Computed values

Within rev-vdW-DF2 on r2SCAN+rVV10 geometries, one In atom on free-standing monolayer h-BN with a 21.8° tilt boundary of pentagons and heptagons, with N-N bonds (remark: the same calculation in r2SCAN+rVV10 missed its lab check) is found to have an E_ads at the most favorable site, referenced to the isolated atom, positive for binding of 0.57 eV, an ETS − E_free atom for penetration through the sheet of 3.84 eV, a relative energy of the deepest site (zero: adatom on pristine sheet) of -0.28 eV and a transition-state energy for passing through the sheet, relative to an adatom on the pristine sheet of 4.13 eV.
Within r2SCAN+rVV10 on rescaled rev-vdW-DF2 geometries, W substituting for one Ir atom 2.2 Å beneath the stepped Ir(211) surface (remark: the same calculation in rev-vdW-DF2 missed its lab check on pure metals) is found to have an E_f(W_Ir) with respect to solid W and Ir of -1.44 eV and a solute segregation energy (zero at the corresponding site 4.6 Å deep, negative where this site is more stable) of -0.36 eV.
A W_Ti center in orthorhombic TiSi₂ (titanium disilicide) (Fddd, no. 70) (axes labelled so that c > b > a) was studied in PBEsol (remark: not checked against measurements), where its E_f − E_f,min for W sites, Ti-rich limit bounded by zero native defect formation energy equals 0.00 eV, its E_f − E_f,min for W sites, Si-rich limit bounded by zero native defect formation energy equals 0.00 eV and its ΔEf relative to the most stable W site (midpoint chemical potentials) equals 0.00 eV.
Within r2SCAN on HSE06 geometries, a Niᵢ center in monoclinic hafnium dioxide (P2₁/c, no. 14) (charge -1, spin 1/2, about C1 symmetry, nucleus: Hf with 7 O at 2.10 to 2.26 Å and 1 Ni at 2.71 Å, 2.71 Å from the atom with the most spin) (remark: this charge is never the stable one) is found to have a spin-up minus spin-down electron count in the atom's Voronoi cell of 0.029 electrons.
Within r2SCAN+rVV10, non-polar orthorhombic (Pbcn) HfO2 with Si on 6.25% of the cation sites (clamped to the polar phase's (111) plane at +2% biaxial strain, in its own lowest orientation, one quasi-random Hf30Si2O64 cell) is found to have a cell volume per cation of 35.04 Å3 and a mean of the two in-plane normal stresses (positive in tension) of 1.7 GPa.
a free-standing rutile (P42/mnm) GeO₂(001) slab with 7 cation layers (bare surfaces) was studied in r2SCAN+rVV10 (remark: not checked against measurements), where its specific surface energy (mean of both faces) equals 2.60 J m-2, its relative energy E_rel (bulk P42/mnm rutile = 0) equals 901.1 meV per cation and its unsigned vacuum potential jump ΔV_vac between opposite faces equals 0.00 eV.
Within scalar-relativistic PBE0, an isolated C⁰–Pt⁰ atom pair (lowest-energy state found, classical scattering from the repulsive branch, as a function of c.m. collision energy) (remark: not checked against measurements) is found to have a transport cross section at 100 eV of 2.57 Å², a transport cross section at 300 eV of 1.62 Å², a transport cross section at 1000 eV of 0.825 Å² and a transport cross section at 3000 eV of 0.386 Å².
Within ωB97M-V/C-PCM//B3LYP-D4, the aqueous cleavage of the Si-O bond of Si(OSi(OH)3)(OH)2-OSi(OH)3 (a cluster model of SiO2) by HF2⁻ (explicit solvation by 3 further H2O, 1 mol dm⁻³ etchant, by an associative mechanism) (remark: this method missed its lab check) is found to have a G(reactant complex) − G(separated reactants) at 25 °C of -16.0 kJ/mol, a G_rel of the Si–F bond-forming, H-transfer transition state TS1 (25 °C, zero at separated reactants) of 28.4 kJ/mol, a free-energy difference at 25 °C (first intermediate, an adduct, minus separated reactants) of 20.1 kJ/mol, a ΔG of the second intermediate vs. separated reactants (adduct, 25 °C) of 19.1 kJ/mol, a ΔG‡ for Si-O bond cleavage via TS3 measured from the separated reactants at 25 °C of 25.0 kJ/mol and a relative Gibbs energy of the post-reaction complex (25 °C, separated reactants as zero) of -9.9 kJ/mol.